Relaxed structures from a DFT study of these cases:
- a 2-atom Fe cluster on bare wurtzite ZnO(10-10)
- a single Fe adatom on bare wurtzite ZnO(10-10)
- a 3-atom Fe cluster on bare wurtzite ZnO(10-10)
- a 4-atom Fe cluster on bare wurtzite ZnO(10-10)
- a 5-atom Fe cluster on bare wurtzite ZnO(10-10)
- a 6-atom Fe cluster on bare wurtzite ZnO(10-10)

They can include metastable forms and reference structures, such as a clean host or a free molecule. Learned potentials proposed many of the starting structures, and made any amorphous part.

A slab (Fe3O64Zn64, net moment 10 μB), relaxed in r2SCAN+rVV10 with the first 64 atoms held:
131
Lattice="12.9027 0 0 0 10.3924 0 0 0 27.8" pbc="T T F"
O 1.607 1.972 2
O 4.833 1.972 2
O 8.059 1.972 2
O 11.284 1.972 2
O 1.607 7.168 2
O 4.833 7.168 2
O 8.059 7.168 2
O 11.284 7.168 2
Zn 1.607 0.163 2.344
Zn 4.833 0.163 2.344
Zn 8.059 0.163 2.344
Zn 11.284 0.163 2.344
Zn 1.607 5.359 2.344
Zn 4.833 5.359 2.344
Zn 8.059 5.359 2.344
Zn 11.284 5.359 2.344
Zn 3.22 2.578 2.815
Zn 6.446 2.578 2.815
Zn 9.671 2.578 2.815
Zn 12.897 2.578 2.815
Zn 3.22 7.774 2.815
Zn 6.446 7.774 2.815
Zn 9.671 7.774 2.815
Zn 12.897 7.774 2.815
O 3.22 4.541 2.964
O 6.446 4.541 2.964
O 9.671 4.541 2.964
O 12.897 4.541 2.964
O 3.22 9.737 2.964
O 6.446 9.737 2.964
O 9.671 9.737 2.964
O 12.897 9.737 2.964
O 3.22 1.941 4.765
O 6.446 1.941 4.765
O 9.671 1.941 4.765
O 12.897 1.941 4.765
O 3.22 7.137 4.765
O 6.446 7.137 4.765
O 9.671 7.137 4.765
O 12.897 7.137 4.765
Zn 3.22 5.179 4.878
Zn 6.446 5.179 4.878
Zn 9.671 5.179 4.878
Zn 12.897 5.179 4.878
Zn 3.22 10.376 4.878
Zn 6.446 10.376 4.878
Zn 9.671 10.376 4.878
Zn 12.897 10.376 4.878
Zn 1.607 2.556 5.675
Zn 4.833 2.556 5.675
Zn 8.059 2.556 5.675
Zn 11.284 2.556 5.675
Zn 1.607 7.752 5.675
Zn 4.833 7.752 5.675
Zn 8.059 7.752 5.675
Zn 11.284 7.752 5.675
O 1.607 4.53 5.758
O 4.833 4.53 5.758
O 8.059 4.53 5.758
O 11.284 4.53 5.758
O 1.607 9.726 5.758
O 4.833 9.726 5.758
O 8.059 9.726 5.758
O 11.284 9.726 5.758
O 8.059 1.934 7.546
O 11.28 1.932 7.546
O 1.581 1.943 7.582
O 4.857 1.943 7.582
Zn 1.613 5.142 7.643
Zn 4.826 5.144 7.642
Zn 8.035 5.156 7.631
Zn 11.306 5.154 7.631
O 1.615 7.127 7.56
O 4.828 7.13 7.561
O 8.043 7.137 7.56
O 11.299 7.136 7.561
Zn 1.609 10.367 7.638
Zn 4.837 10.366 7.64
Zn 8.059 10.37 7.622
Zn 11.287 10.368 7.62
Zn 9.669 2.646 8.435
Zn 9.671 7.709 8.435
Zn 0.009 7.758 8.445
Zn 3.22 7.788 8.438
Zn 6.434 7.765 8.447
Zn 3.219 2.564 8.453
Zn 6.491 2.585 8.511
Zn 12.848 2.583 8.512
O 0.001 4.544 8.549
O 9.67 4.602 8.514
O 9.674 9.68 8.537
O 3.22 4.526 8.553
O 6.437 4.547 8.551
O 3.221 9.748 8.571
O 6.463 9.731 8.572
O 12.885 9.725 8.564
O 9.661 1.97 10.24
Zn 9.69 0.056 10.315
O 3.22 7.134 10.348
Zn 0.068 0.029 10.432
Zn 6.387 0.034 10.446
O 3.218 1.944 10.386
O 6.493 1.968 10.412
O 12.84 1.961 10.411
O 0.006 7.107 10.363
O 6.442 7.121 10.367
O 9.667 7.117 10.38
Zn 6.471 5.111 10.508
Zn 9.669 5.067 10.484
Zn 12.866 5.095 10.509
Zn 3.217 5.159 10.493
Zn 3.223 10.375 10.531
Zn 1.575 2.757 10.984
Zn 4.855 2.765 10.984
Zn 11.296 7.848 10.977
Zn 1.612 7.931 10.981
Zn 4.826 7.932 10.98
Zn 8.05 7.873 10.986
O 8.064 4.51 11.312
O 11.271 4.494 11.308
O 1.609 4.573 11.324
O 4.829 4.581 11.322
O 1.597 9.743 11.344
O 4.85 9.744 11.341
O 11.309 9.711 11.347
Zn 8.164 2.629 11.427
Zn 11.156 2.612 11.446
O 8.059 9.736 11.358
Fe 10.889 0.449 12.809
Fe 8.561 0.476 12.785
Fe 9.694 0.193 14.766

A slab (Fe3O64Zn64, net moment 2 μB), relaxed in r2SCAN+rVV10 with the first 64 atoms held:
131
Lattice="12.9027 0 0 0 10.3924 0 0 0 27.8" pbc="T T F"
O 1.607 1.972 2
O 4.833 1.972 2
O 8.059 1.972 2
O 11.284 1.972 2
O 1.607 7.168 2
O 4.833 7.168 2
O 8.059 7.168 2
O 11.284 7.168 2
Zn 1.607 0.163 2.344
Zn 4.833 0.163 2.344
Zn 8.059 0.163 2.344
Zn 11.284 0.163 2.344
Zn 1.607 5.359 2.344
Zn 4.833 5.359 2.344
Zn 8.059 5.359 2.344
Zn 11.284 5.359 2.344
Zn 3.22 2.578 2.815
Zn 6.446 2.578 2.815
Zn 9.671 2.578 2.815
Zn 12.897 2.578 2.815
Zn 3.22 7.774 2.815
Zn 6.446 7.774 2.815
Zn 9.671 7.774 2.815
Zn 12.897 7.774 2.815
O 3.22 4.541 2.964
O 6.446 4.541 2.964
O 9.671 4.541 2.964
O 12.897 4.541 2.964
O 3.22 9.737 2.964
O 6.446 9.737 2.964
O 9.671 9.737 2.964
O 12.897 9.737 2.964
O 3.22 1.941 4.765
O 6.446 1.941 4.765
O 9.671 1.941 4.765
O 12.897 1.941 4.765
O 3.22 7.137 4.765
O 6.446 7.137 4.765
O 9.671 7.137 4.765
O 12.897 7.137 4.765
Zn 3.22 5.179 4.878
Zn 6.446 5.179 4.878
Zn 9.671 5.179 4.878
Zn 12.897 5.179 4.878
Zn 3.22 10.376 4.878
Zn 6.446 10.376 4.878
Zn 9.671 10.376 4.878
Zn 12.897 10.376 4.878
Zn 1.607 2.556 5.675
Zn 4.833 2.556 5.675
Zn 8.059 2.556 5.675
Zn 11.284 2.556 5.675
Zn 1.607 7.752 5.675
Zn 4.833 7.752 5.675
Zn 8.059 7.752 5.675
Zn 11.284 7.752 5.675
O 1.607 4.53 5.758
O 4.833 4.53 5.758
O 8.059 4.53 5.758
O 11.284 4.53 5.758
O 1.607 9.726 5.758
O 4.833 9.726 5.758
O 8.059 9.726 5.758
O 11.284 9.726 5.758
O 11.284 1.929 7.539
O 1.601 7.127 7.549
O 8.056 7.125 7.549
O 11.299 7.119 7.544
O 1.582 1.945 7.581
O 4.831 1.939 7.569
O 8.059 1.943 7.564
Zn 1.604 5.163 7.638
Zn 4.846 5.164 7.634
Zn 8.08 5.163 7.64
Zn 11.298 5.158 7.618
O 4.817 7.133 7.576
Zn 4.829 10.347 7.64
Zn 11.275 10.349 7.633
Zn 1.603 10.356 7.639
Zn 8.053 10.354 7.641
Zn 3.207 2.562 8.445
Zn 6.449 2.592 8.439
Zn 9.693 7.791 8.428
Zn 9.692 2.538 8.462
Zn 12.853 2.483 8.527
O 0 4.467 8.538
O 3.226 4.529 8.548
Zn 3.185 7.783 8.476
Zn 6.449 7.759 8.45
Zn 12.895 7.837 8.451
O 3.216 9.743 8.545
O 6.441 9.721 8.542
O 9.665 9.741 8.53
O 9.69 4.517 8.568
O 6.465 4.554 8.576
O 12.89 9.792 8.558
O 0.026 7.072 10.235
O 9.776 1.885 10.328
O 6.444 1.95 10.349
O 9.588 7.093 10.264
O 3.177 1.928 10.375
Zn 12.698 5.12 10.355
Zn 3.337 5.204 10.424
Zn 9.871 5.167 10.424
O 3.215 7.146 10.38
O 6.452 7.129 10.388
O 12.751 1.947 10.482
Zn 6.463 5.171 10.499
Zn 3.161 10.316 10.502
Zn 9.771 10.294 10.505
Zn 6.435 10.363 10.472
Zn 12.818 10.285 10.564
Zn 8.127 2.532 11.006
Zn 1.525 2.648 10.98
Zn 4.808 2.715 10.981
Zn 4.829 7.973 10.974
Zn 8.081 8.003 10.96
Zn 1.536 7.798 11.225
Zn 11.178 2.941 11.279
O 1.728 4.511 11.317
O 4.872 4.53 11.336
Zn 11.278 7.575 11.257
O 11.273 9.459 11.284
O 1.57 9.672 11.294
O 4.819 9.789 11.299
O 8.07 9.818 11.286
O 8.066 4.446 11.367
Fe 11.401 5.15 12.476
Fe 9.325 4.267 12.738
Fe 0.941 5.472 12.68
O 12.467 5.822 13.71

A slab (Fe3O64Zn64, net moment 8.1 μB), relaxed in PBEsol with the first 64 atoms held:
131
Lattice="12.9027 0 0 0 10.3924 0 0 0 27.8" pbc="T T F"
O 1.607 1.972 2
O 4.833 1.972 2
O 8.059 1.972 2
O 11.284 1.972 2
O 1.607 7.168 2
O 4.833 7.168 2
O 8.059 7.168 2
O 11.284 7.168 2
Zn 1.607 0.163 2.344
Zn 4.833 0.163 2.344
Zn 8.059 0.163 2.344
Zn 11.284 0.163 2.344
Zn 1.607 5.359 2.344
Zn 4.833 5.359 2.344
Zn 8.059 5.359 2.344
Zn 11.284 5.359 2.344
Zn 3.22 2.578 2.815
Zn 6.446 2.578 2.815
Zn 9.671 2.578 2.815
Zn 12.897 2.578 2.815
Zn 3.22 7.774 2.815
Zn 6.446 7.774 2.815
Zn 9.671 7.774 2.815
Zn 12.897 7.774 2.815
O 3.22 4.541 2.964
O 6.446 4.541 2.964
O 9.671 4.541 2.964
O 12.897 4.541 2.964
O 3.22 9.737 2.964
O 6.446 9.737 2.964
O 9.671 9.737 2.964
O 12.897 9.737 2.964
O 3.22 1.941 4.765
O 6.446 1.941 4.765
O 9.671 1.941 4.765
O 12.897 1.941 4.765
O 3.22 7.137 4.765
O 6.446 7.137 4.765
O 9.671 7.137 4.765
O 12.897 7.137 4.765
Zn 3.22 5.179 4.878
Zn 6.446 5.179 4.878
Zn 9.671 5.179 4.878
Zn 12.897 5.179 4.878
Zn 3.22 10.376 4.878
Zn 6.446 10.376 4.878
Zn 9.671 10.376 4.878
Zn 12.897 10.376 4.878
Zn 1.607 2.556 5.675
Zn 4.833 2.556 5.675
Zn 8.059 2.556 5.675
Zn 11.284 2.556 5.675
Zn 1.607 7.752 5.675
Zn 4.833 7.752 5.675
Zn 8.059 7.752 5.675
Zn 11.284 7.752 5.675
O 1.607 4.53 5.758
O 4.833 4.53 5.758
O 8.059 4.53 5.758
O 11.284 4.53 5.758
O 1.607 9.726 5.758
O 4.833 9.726 5.758
O 8.059 9.726 5.758
O 11.284 9.726 5.758
O 4.831 7.124 7.546
O 8.059 7.124 7.546
O 1.604 1.929 7.567
O 4.82 1.943 7.567
O 8.071 1.943 7.567
O 11.287 1.929 7.567
Zn 1.609 5.163 7.645
Zn 4.833 5.164 7.63
Zn 8.058 5.164 7.63
Zn 11.281 5.163 7.644
O 1.63 7.134 7.583
O 11.261 7.134 7.583
Zn 1.604 10.336 7.648
Zn 11.287 10.336 7.648
Zn 4.81 10.354 7.633
Zn 8.081 10.354 7.634
Zn 12.897 2.584 8.447
Zn 6.445 7.842 8.42
Zn 6.446 2.514 8.456
Zn 3.209 2.563 8.461
Zn 9.682 2.563 8.461
Zn 3.262 7.779 8.504
Zn 9.629 7.779 8.503
Zn 12.897 7.756 8.455
O 6.445 9.799 8.527
O 3.234 4.532 8.587
O 6.445 4.487 8.565
O 9.657 4.532 8.586
O 12.897 4.546 8.58
O 3.217 9.742 8.57
O 9.674 9.742 8.57
O 12.897 9.72 8.566
O 6.444 7.181 10.221
O 3.223 1.907 10.388
O 6.445 1.901 10.403
O 9.668 1.908 10.388
O 12.896 1.925 10.363
Zn 6.447 5.268 10.35
O 12.896 7.126 10.392
O 3.257 7.152 10.407
O 9.633 7.152 10.406
Zn 3.146 5.215 10.473
Zn 9.745 5.215 10.472
Zn 12.896 5.164 10.542
Zn 6.445 10.24 10.5
Zn 3.257 10.292 10.535
Zn 9.634 10.293 10.535
Zn 12.897 10.347 10.513
Zn 1.604 2.736 10.976
Zn 4.83 2.684 10.99
Zn 8.06 2.683 10.99
Zn 11.287 2.737 10.977
Zn 1.623 7.965 10.973
Zn 11.267 7.965 10.973
O 1.611 4.54 11.373
O 4.811 4.536 11.382
O 8.081 4.536 11.382
O 11.278 4.54 11.375
Zn 4.898 7.778 11.41
Zn 7.992 7.78 11.406
O 4.847 9.679 11.355
O 8.044 9.681 11.355
O 1.608 9.771 11.352
O 11.283 9.772 11.352
Fe 5.349 5.686 12.781
Fe 7.54 5.688 12.778
Fe 6.449 7.495 13.446

A slab (Fe3O64Zn64, net moment 8.1 μB), relaxed in rev-vdW-DF2 with the first 64 atoms held:
131
Lattice="12.9027 0 0 0 10.3924 0 0 0 27.8" pbc="T T F"
O 1.607 1.972 2
O 4.833 1.972 2
O 8.059 1.972 2
O 11.284 1.972 2
O 1.607 7.168 2
O 4.833 7.168 2
O 8.059 7.168 2
O 11.284 7.168 2
Zn 1.607 0.163 2.344
Zn 4.833 0.163 2.344
Zn 8.059 0.163 2.344
Zn 11.284 0.163 2.344
Zn 1.607 5.359 2.344
Zn 4.833 5.359 2.344
Zn 8.059 5.359 2.344
Zn 11.284 5.359 2.344
Zn 3.22 2.578 2.815
Zn 6.446 2.578 2.815
Zn 9.671 2.578 2.815
Zn 12.897 2.578 2.815
Zn 3.22 7.774 2.815
Zn 6.446 7.774 2.815
Zn 9.671 7.774 2.815
Zn 12.897 7.774 2.815
O 3.22 4.541 2.964
O 6.446 4.541 2.964
O 9.671 4.541 2.964
O 12.897 4.541 2.964
O 3.22 9.737 2.964
O 6.446 9.737 2.964
O 9.671 9.737 2.964
O 12.897 9.737 2.964
O 3.22 1.941 4.765
O 6.446 1.941 4.765
O 9.671 1.941 4.765
O 12.897 1.941 4.765
O 3.22 7.137 4.765
O 6.446 7.137 4.765
O 9.671 7.137 4.765
O 12.897 7.137 4.765
Zn 3.22 5.179 4.878
Zn 6.446 5.179 4.878
Zn 9.671 5.179 4.878
Zn 12.897 5.179 4.878
Zn 3.22 10.376 4.878
Zn 6.446 10.376 4.878
Zn 9.671 10.376 4.878
Zn 12.897 10.376 4.878
Zn 1.607 2.556 5.675
Zn 4.833 2.556 5.675
Zn 8.059 2.556 5.675
Zn 11.284 2.556 5.675
Zn 1.607 7.752 5.675
Zn 4.833 7.752 5.675
Zn 8.059 7.752 5.675
Zn 11.284 7.752 5.675
O 1.607 4.53 5.758
O 4.833 4.53 5.758
O 8.059 4.53 5.758
O 11.284 4.53 5.758
O 1.607 9.726 5.758
O 4.833 9.726 5.758
O 8.059 9.726 5.758
O 11.284 9.726 5.758
O 1.603 1.933 7.588
O 4.82 1.944 7.587
O 8.071 1.943 7.587
O 11.288 1.934 7.589
O 1.629 7.137 7.605
O 4.833 7.129 7.571
O 8.058 7.129 7.571
O 11.262 7.137 7.605
Zn 1.607 5.156 7.67
Zn 4.83 5.158 7.652
Zn 8.061 5.158 7.652
Zn 11.284 5.155 7.67
Zn 1.602 10.33 7.672
Zn 4.811 10.344 7.657
Zn 8.08 10.344 7.657
Zn 11.289 10.33 7.672
Zn 6.446 2.505 8.508
Zn 3.21 2.553 8.516
Zn 9.681 2.553 8.516
Zn 12.897 2.575 8.508
Zn 12.897 7.747 8.517
Zn 6.445 7.822 8.496
O 3.232 4.534 8.64
O 6.446 4.49 8.609
O 9.659 4.534 8.641
O 12.897 4.55 8.644
Zn 3.261 7.768 8.562
Zn 9.63 7.767 8.562
O 3.216 9.744 8.625
O 9.676 9.744 8.626
O 12.897 9.725 8.626
O 6.446 9.795 8.583
O 6.445 7.178 10.323
O 12.897 1.93 10.441
Zn 6.447 5.252 10.415
O 3.22 1.914 10.459
O 6.446 1.906 10.469
O 9.67 1.915 10.459
Zn 3.153 5.203 10.542
Zn 9.739 5.202 10.544
O 12.896 7.128 10.47
O 3.262 7.152 10.482
O 9.628 7.152 10.483
Zn 12.897 5.156 10.629
Zn 6.445 10.236 10.569
Zn 3.253 10.288 10.606
Zn 9.637 10.289 10.606
Zn 12.897 10.34 10.59
Zn 1.604 2.719 11.128
Zn 4.831 2.658 11.134
Zn 8.06 2.66 11.135
Zn 11.287 2.717 11.128
Zn 1.628 7.944 11.122
Zn 11.262 7.945 11.122
O 1.62 4.544 11.491
O 4.826 4.537 11.486
O 8.065 4.539 11.489
O 11.272 4.543 11.492
Zn 4.894 7.778 11.538
Zn 7.995 7.779 11.535
O 4.846 9.692 11.462
O 8.045 9.693 11.462
O 1.607 9.771 11.467
O 11.284 9.772 11.467
Fe 5.332 5.664 12.938
Fe 7.547 5.667 12.938
Fe 6.446 7.487 13.622

A slab (Fe3O64Zn64, net moment 10 μB), relaxed in PBEsol with the first 64 atoms held:
131
Lattice="12.9027 0 0 0 10.3924 0 0 0 27.8" pbc="T T F"
O 1.607 1.972 2
O 4.833 1.972 2
O 8.059 1.972 2
O 11.284 1.972 2
O 1.607 7.168 2
O 4.833 7.168 2
O 8.059 7.168 2
O 11.284 7.168 2
Zn 1.607 0.163 2.344
Zn 4.833 0.163 2.344
Zn 8.059 0.163 2.344
Zn 11.284 0.163 2.344
Zn 1.607 5.359 2.344
Zn 4.833 5.359 2.344
Zn 8.059 5.359 2.344
Zn 11.284 5.359 2.344
Zn 3.22 2.578 2.815
Zn 6.446 2.578 2.815
Zn 9.671 2.578 2.815
Zn 12.897 2.578 2.815
Zn 3.22 7.774 2.815
Zn 6.446 7.774 2.815
Zn 9.671 7.774 2.815
Zn 12.897 7.774 2.815
O 3.22 4.541 2.964
O 6.446 4.541 2.964
O 9.671 4.541 2.964
O 12.897 4.541 2.964
O 3.22 9.737 2.964
O 6.446 9.737 2.964
O 9.671 9.737 2.964
O 12.897 9.737 2.964
O 3.22 1.941 4.765
O 6.446 1.941 4.765
O 9.671 1.941 4.765
O 12.897 1.941 4.765
O 3.22 7.137 4.765
O 6.446 7.137 4.765
O 9.671 7.137 4.765
O 12.897 7.137 4.765
Zn 3.22 5.179 4.878
Zn 6.446 5.179 4.878
Zn 9.671 5.179 4.878
Zn 12.897 5.179 4.878
Zn 3.22 10.376 4.878
Zn 6.446 10.376 4.878
Zn 9.671 10.376 4.878
Zn 12.897 10.376 4.878
Zn 1.607 2.556 5.675
Zn 4.833 2.556 5.675
Zn 8.059 2.556 5.675
Zn 11.284 2.556 5.675
Zn 1.607 7.752 5.675
Zn 4.833 7.752 5.675
Zn 8.059 7.752 5.675
Zn 11.284 7.752 5.675
O 1.607 4.53 5.758
O 4.833 4.53 5.758
O 8.059 4.53 5.758
O 11.284 4.53 5.758
O 1.607 9.726 5.758
O 4.833 9.726 5.758
O 8.059 9.726 5.758
O 11.284 9.726 5.758
O 1.587 1.941 7.586
O 4.853 1.94 7.585
O 8.056 1.936 7.556
O 11.287 1.936 7.555
Zn 1.613 5.144 7.645
Zn 4.827 5.145 7.645
Zn 8.039 5.157 7.634
Zn 11.304 5.156 7.634
O 1.613 7.129 7.567
O 4.828 7.13 7.568
O 8.046 7.138 7.569
O 11.298 7.138 7.569
Zn 1.611 10.362 7.64
Zn 4.83 10.362 7.641
Zn 8.055 10.368 7.622
Zn 11.289 10.367 7.622
Zn 9.672 2.647 8.42
Zn 9.672 7.718 8.446
Zn 3.22 7.785 8.45
Zn 3.22 2.57 8.46
Zn 6.479 2.59 8.505
Zn 12.863 2.588 8.507
O 9.671 4.601 8.54
Zn 0.008 7.764 8.455
Zn 6.434 7.765 8.456
O 9.672 9.691 8.549
O 3.22 4.533 8.57
O 0 4.55 8.569
O 6.44 4.551 8.569
O 3.22 9.748 8.588
O 6.459 9.734 8.583
O 12.885 9.733 8.581
O 9.671 1.968 10.248
Zn 9.675 0.046 10.334
O 3.22 1.942 10.397
O 6.489 1.967 10.425
O 12.851 1.966 10.427
O 0.006 7.122 10.387
O 3.221 7.134 10.369
O 6.438 7.126 10.389
O 9.671 7.136 10.406
Zn 0.079 0.029 10.451
Zn 6.365 0.03 10.454
Zn 6.467 5.121 10.527
Zn 9.671 5.098 10.506
Zn 12.875 5.117 10.526
Zn 3.22 5.163 10.515
Zn 3.221 10.375 10.547
Zn 1.59 2.78 10.982
Zn 4.848 2.782 10.982
Zn 8.044 7.891 10.992
Zn 11.301 7.884 10.989
Zn 1.619 7.954 10.985
Zn 4.822 7.954 10.985
Zn 8.152 2.659 11.329
Zn 11.186 2.654 11.344
O 8.068 4.532 11.349
O 11.274 4.529 11.347
O 1.609 4.587 11.358
O 4.832 4.589 11.358
O 11.306 9.748 11.373
O 1.6 9.758 11.384
O 4.843 9.759 11.384
O 8.043 9.755 11.378
Fe 8.537 0.486 12.788
Fe 10.833 0.478 12.789
Fe 9.683 0.092 14.644

A slab (Fe3O64Zn64, net moment 10 μB), relaxed in rev-vdW-DF2 with the first 64 atoms held:
131
Lattice="12.9027 0 0 0 10.3924 0 0 0 27.8" pbc="T T F"
O 1.607 1.972 2
O 4.833 1.972 2
O 8.059 1.972 2
O 11.284 1.972 2
O 1.607 7.168 2
O 4.833 7.168 2
O 8.059 7.168 2
O 11.284 7.168 2
Zn 1.607 0.163 2.344
Zn 4.833 0.163 2.344
Zn 8.059 0.163 2.344
Zn 11.284 0.163 2.344
Zn 1.607 5.359 2.344
Zn 4.833 5.359 2.344
Zn 8.059 5.359 2.344
Zn 11.284 5.359 2.344
Zn 3.22 2.578 2.815
Zn 6.446 2.578 2.815
Zn 9.671 2.578 2.815
Zn 12.897 2.578 2.815
Zn 3.22 7.774 2.815
Zn 6.446 7.774 2.815
Zn 9.671 7.774 2.815
Zn 12.897 7.774 2.815
O 3.22 4.541 2.964
O 6.446 4.541 2.964
O 9.671 4.541 2.964
O 12.897 4.541 2.964
O 3.22 9.737 2.964
O 6.446 9.737 2.964
O 9.671 9.737 2.964
O 12.897 9.737 2.964
O 3.22 1.941 4.765
O 6.446 1.941 4.765
O 9.671 1.941 4.765
O 12.897 1.941 4.765
O 3.22 7.137 4.765
O 6.446 7.137 4.765
O 9.671 7.137 4.765
O 12.897 7.137 4.765
Zn 3.22 5.179 4.878
Zn 6.446 5.179 4.878
Zn 9.671 5.179 4.878
Zn 12.897 5.179 4.878
Zn 3.22 10.376 4.878
Zn 6.446 10.376 4.878
Zn 9.671 10.376 4.878
Zn 12.897 10.376 4.878
Zn 1.607 2.556 5.675
Zn 4.833 2.556 5.675
Zn 8.059 2.556 5.675
Zn 11.284 2.556 5.675
Zn 1.607 7.752 5.675
Zn 4.833 7.752 5.675
Zn 8.059 7.752 5.675
Zn 11.284 7.752 5.675
O 1.607 4.53 5.758
O 4.833 4.53 5.758
O 8.059 4.53 5.758
O 11.284 4.53 5.758
O 1.607 9.726 5.758
O 4.833 9.726 5.758
O 8.059 9.726 5.758
O 11.284 9.726 5.758
O 1.587 1.942 7.608
O 4.853 1.943 7.608
O 8.058 1.939 7.579
O 11.284 1.938 7.579
O 1.613 7.132 7.589
O 4.827 7.132 7.589
O 8.045 7.137 7.588
O 11.298 7.137 7.588
Zn 8.053 10.36 7.646
Zn 11.29 10.359 7.646
Zn 1.613 5.136 7.67
Zn 4.827 5.136 7.67
Zn 8.039 5.145 7.658
Zn 11.303 5.144 7.658
Zn 1.612 10.353 7.667
Zn 4.828 10.354 7.667
Zn 3.22 2.557 8.521
Zn 9.671 2.625 8.499
Zn 0.006 7.75 8.513
Zn 6.434 7.75 8.512
Zn 9.671 7.705 8.499
Zn 3.22 7.772 8.511
Zn 6.481 2.575 8.567
Zn 12.862 2.574 8.567
O 3.22 4.534 8.629
O 0 4.55 8.626
O 6.439 4.551 8.626
O 9.671 4.596 8.596
O 6.458 9.732 8.637
O 9.671 9.69 8.598
O 12.885 9.732 8.638
O 3.22 9.749 8.65
O 9.671 1.963 10.345
Zn 9.671 0.031 10.402
O 3.221 7.133 10.446
Zn 0.07 0.012 10.526
Zn 6.37 0.013 10.525
O 3.22 1.94 10.475
O 6.497 1.961 10.501
O 12.845 1.961 10.502
O 0.003 7.123 10.46
O 6.437 7.123 10.46
O 9.671 7.132 10.471
Zn 3.22 5.148 10.593
Zn 6.467 5.106 10.601
Zn 9.671 5.082 10.577
Zn 12.875 5.106 10.602
Zn 3.222 10.362 10.633
Zn 1.585 2.753 11.132
Zn 4.855 2.754 11.132
Zn 1.617 7.926 11.136
Zn 4.823 7.927 11.137
Zn 8.046 7.859 11.135
Zn 11.297 7.859 11.134
Zn 8.155 2.639 11.489
Zn 11.187 2.64 11.488
O 8.068 4.53 11.46
O 11.274 4.531 11.461
O 1.608 4.581 11.473
O 4.832 4.582 11.474
O 8.055 9.745 11.488
O 11.288 9.746 11.488
O 1.593 9.753 11.497
O 4.85 9.754 11.5
Fe 8.513 0.455 12.954
Fe 10.829 0.452 12.955
Fe 9.673 10.356 14.815

A slab (Fe4O64Zn64, net moment 14.5 μB), relaxed in r2SCAN+rVV10 with the first 64 atoms held:
132
Lattice="12.9027 0 0 0 10.3924 0 0 0 27.8" pbc="T T F"
O 1.607 1.972 2
O 4.833 1.972 2
O 8.059 1.972 2
O 11.284 1.972 2
O 1.607 7.168 2
O 4.833 7.168 2
O 8.059 7.168 2
O 11.284 7.168 2
Zn 1.607 0.163 2.344
Zn 4.833 0.163 2.344
Zn 8.059 0.163 2.344
Zn 11.284 0.163 2.344
Zn 1.607 5.359 2.344
Zn 4.833 5.359 2.344
Zn 8.059 5.359 2.344
Zn 11.284 5.359 2.344
Zn 3.22 2.578 2.815
Zn 6.446 2.578 2.815
Zn 9.671 2.578 2.815
Zn 12.897 2.578 2.815
Zn 3.22 7.774 2.815
Zn 6.446 7.774 2.815
Zn 9.671 7.774 2.815
Zn 12.897 7.774 2.815
O 3.22 4.541 2.964
O 6.446 4.541 2.964
O 9.671 4.541 2.964
O 12.897 4.541 2.964
O 3.22 9.737 2.964
O 6.446 9.737 2.964
O 9.671 9.737 2.964
O 12.897 9.737 2.964
O 3.22 1.941 4.765
O 6.446 1.941 4.765
O 9.671 1.941 4.765
O 12.897 1.941 4.765
O 3.22 7.137 4.765
O 6.446 7.137 4.765
O 9.671 7.137 4.765
O 12.897 7.137 4.765
Zn 3.22 5.179 4.878
Zn 6.446 5.179 4.878
Zn 9.671 5.179 4.878
Zn 12.897 5.179 4.878
Zn 3.22 10.376 4.878
Zn 6.446 10.376 4.878
Zn 9.671 10.376 4.878
Zn 12.897 10.376 4.878
Zn 1.607 2.556 5.675
Zn 4.833 2.556 5.675
Zn 8.059 2.556 5.675
Zn 11.284 2.556 5.675
Zn 1.607 7.752 5.675
Zn 4.833 7.752 5.675
Zn 8.059 7.752 5.675
Zn 11.284 7.752 5.675
O 1.607 4.53 5.758
O 4.833 4.53 5.758
O 8.059 4.53 5.758
O 11.284 4.53 5.758
O 1.607 9.726 5.758
O 4.833 9.726 5.758
O 8.059 9.726 5.758
O 11.284 9.726 5.758
O 8.061 1.925 7.569
O 11.282 1.925 7.569
O 1.587 1.952 7.566
O 4.853 1.952 7.566
Zn 1.584 5.181 7.609
Zn 4.856 5.181 7.609
Zn 8.062 5.172 7.637
Zn 11.281 5.172 7.638
O 1.602 7.138 7.558
O 4.839 7.138 7.558
O 8.03 7.147 7.598
O 11.313 7.147 7.598
Zn 1.548 10.372 7.592
Zn 4.892 10.372 7.591
Zn 8.059 10.332 7.654
Zn 11.283 10.332 7.653
Zn 3.22 2.598 8.377
Zn 9.672 2.582 8.446
O 3.221 9.745 8.382
Zn 6.466 2.578 8.456
Zn 12.877 2.578 8.457
O 3.22 4.548 8.52
Zn 0.04 7.785 8.523
Zn 3.22 7.778 8.46
Zn 6.401 7.785 8.522
Zn 9.671 7.763 8.464
O 0.003 4.545 8.585
O 6.437 4.545 8.583
O 9.672 4.548 8.577
O 9.671 9.727 8.581
O 0.006 9.753 8.602
O 6.433 9.753 8.604
Zn 3.22 10.363 10.169
O 3.22 1.95 10.304
Zn 3.218 5.301 10.31
O 3.22 7.221 10.314
O 0 1.915 10.386
O 6.439 1.913 10.387
O 9.672 1.932 10.371
O 9.67 7.141 10.406
O 0.082 7.2 10.449
O 6.36 7.199 10.446
Zn 6.496 5.247 10.455
Zn 9.672 5.171 10.527
Zn 12.848 5.247 10.456
Zn 0.04 10.315 10.541
Zn 6.396 10.313 10.543
Zn 9.67 10.35 10.523
Zn 1.611 2.691 10.973
Zn 4.829 2.692 10.97
Zn 8.06 2.743 10.983
Zn 11.283 2.745 10.985
Zn 8.036 7.943 11.016
Zn 11.306 7.943 11.012
O 1.631 4.554 11.316
O 4.808 4.555 11.312
O 8.036 4.559 11.339
O 11.308 4.561 11.341
O 8.034 9.767 11.346
O 11.306 9.766 11.344
O 1.744 9.8 11.363
O 4.692 9.794 11.369
Zn 1.663 7.731 11.563
Zn 4.778 7.726 11.559
Fe 3.216 9.536 12.623
Fe 2.062 5.448 12.958
Fe 4.383 5.438 12.96
Fe 3.233 7.356 13.635
